When B1 In3 N3 P1 in Amm2 is calculated with AM05, the V/N is 14.9 Å³ per atom.
We ran PBEsol on Pb1 S4 Zn3 in I-42m and found that its C33 is 72.09 GPa, its C44 is 2.53 GPa, its maximum zone-centre phonon frequency ω_max of the modelled cell is 312.6 cm⁻¹, its Poisson's ratio (Voigt–Reuss–Hill average) is 0.450, its vL (polycrystal) is 3.838 km/s and its polycrystalline transverse sound velocity is 1.155 km/s.